{"formula": "PdRh2Pt", "sg": "I-4m2", "xc": "SevenNet-l3i5 (machine-learned potential)", "formation energy [eV per atom]": 0.00}
{"formula": "Ta2PtPd", "sg": "Cmmm", "xc": "PET-OMat-S (machine-learned potential)", "formation energy [eV per atom]": -0.48}
{"formula": "K2CdSnO4", "sg": "I-4", "xc": "GGA-PBEsol", "formation energy [eV per atom]": -1.48}
{"formula": "PbSc2S4", "sg": "R-3m", "xc": "rVV10", "formation energy [eV per atom]": -1.60}
{"formula": "Au4Ge4BiSb3", "sg": "P3m1", "xc": "PET-OMat-S (machine-learned potential)", "remark": "doubtful: it relaxed to a cell whose proportions differ from the given one's by over 8%", "formation energy [eV per atom]": 0.06}
{"formula": "AgHg2InTe4", "sg": "I-42m", "xc": "LAK", "remark": "doubtful: it includes the strain energy of another functional's geometry", "formation energy [eV per atom]": -0.22}
{"formula": "HfCrSi2C4", "sg": "P3m1", "xc": "GGA-PBEsol", "formation energy [eV per atom]": 0.11}
{"formula": "ScTiNi4Al2", "sg": "P4/mmm", "xc": "DFT-LDA", "formation energy [eV per atom]": -0.69}
{"formula": "Rb3Li2I5", "sg": "Immm", "xc": "PBEsol+D3(BJ)", "formation energy [eV per atom]": -1.83}
{"formula": "Ag2AuCu", "sg": "P4/mmm", "xc": "r²SCAN", "formation energy [eV per atom]": 0.03}
{"formula": "Ga5BSb6", "sg": "Pmm2", "xc": "r2SCAN+D3(BJ)-ATM", "formation energy [eV per atom]": -0.07}
{"formula": "Tl2CuSbS4", "sg": "I-42m", "xc": "DFT-LDA", "formation energy [eV per atom]": -0.17}
{"formula": "Zn3Cu", "sg": "I4/mmm", "measured": "Zn3Cu (phase not stated): formation enthalpy = -33.5 kJ/mol (298 K)", "xc": "HSE", "formation energy [eV per atom]": -0.05}
{"formula": "BaCa", "sg": "R-3m", "xc": "MACE-MPA-0 (machine-learned potential)", "formation energy [eV per atom]": 0.05}
{"formula": "Ca4O4Br3Cl", "sg": "Cm", "xc": "r2SCAN+D4", "remark": "doubtful: it includes the strain energy of another functional's geometry", "formation energy [eV per atom]": -2.37}
{"formula": "ZrSn2Se6", "sg": "C2/m", "xc": "optB88-vdW", "formation energy [eV per atom]": -0.63}
{"formula": "Ba2Zn4AlGaSn2", "sg": "Amm2", "xc": "r2SCAN+rVV10", "formation energy [eV per atom]": -0.41}
{"formula": "NiSi2", "sg": "Pnnm", "measured": "NiSi2 (Fm-3m): formation enthalpy = -94.2 kJ/mol (298 K)", "xc": "r²SCAN", "formation energy [eV per atom]": -0.16}
{"formula": "Ru2B", "sg": "Pnnm", "xc": "GGA-PBEsol", "formation energy [eV per atom]": 0.01}
{"formula": "YTiPdCu", "sg": "F-43m", "xc": "MS1", "formation energy [eV per atom]": -0.33}
{"formula": "ScCuSeTe", "sg": "R-3m", "xc": "GAM", "formation energy [eV per atom]": -0.55}
{"formula": "W2Mo", "sg": "Cmmm", "xc": "PET-OMat-S (machine-learned potential)", "formation energy [eV per atom]": -0.01}
{"formula": "In5Ga2P3Sb4", "sg": "R3m", "xc": "PET-MAD-S 1.6 (machine-learned potential)", "formation energy [eV per atom]": -0.19}
{"formula": "MgAg2SiS4", "sg": "I-4", "xc": "PET-MAD-S 1.6 (machine-learned potential)", "formation energy [eV per atom]": -0.80}
{"formula": "KBeAs", "sg": "P-6m2", "xc": "vdW-DF2", "formation energy [eV per atom]": -0.50}
{"formula": "HgZn4SeTe4", "sg": "R3m", "xc": "GGA-PBEsol", "formation energy [eV per atom]": -0.37}
{"formula": "NaIrS2", "sg": "R3m", "xc": "PET-MAD-S 1.6 (machine-learned potential)", "formation energy [eV per atom]": -0.85}
{"formula": "MgSn8", "sg": "I4/mmm", "xc": "r²SCAN", "formation energy [eV per atom]": 0.18}
{"formula": "MgBeGe2As4", "sg": "I-4", "xc": "rSCAN", "formation energy [eV per atom]": -0.27}
{"formula": "NbMoCN", "sg": "R3m", "xc": "PET-OMat-S (machine-learned potential)", "formation energy [eV per atom]": -0.44}
{"formula": "W2Mo2Ru3Pt", "sg": "Cmm2", "xc": "optB88-vdW", "formation energy [eV per atom]": -0.07}
{"formula": "Sc2SSe2", "sg": "Immm", "xc": "PET-OMat-S+D3(BJ) (machine-learned potential)", "formation energy [eV per atom]": -1.81}